DFT results

When RuO2 (P42/mnm) is calculated with vdW-DF (remark: doubtful: it includes the strain energy of another functional's geometry), the energy of formation is -1.2 eV per atom. Experiment gives it a formation enthalpy of -72.8 kcal/mol (298 K). When WMo₂TiSe₈ (P3m1, trigonal) is calculated with optB86b-vdW, the calculated band gap is 0.0 eV. When In6GaN2Sb5 (R3m) is calculated with MACE-MPA-0 (machine-learned potential), the volume is 29 Å³ per atom. When lithium orthovanadate (P2/c, monoclinic) (uniaxially strained by -3% along [010]) is calculated with GLLB-SC, the mean electron mass is 4.05 electron masses.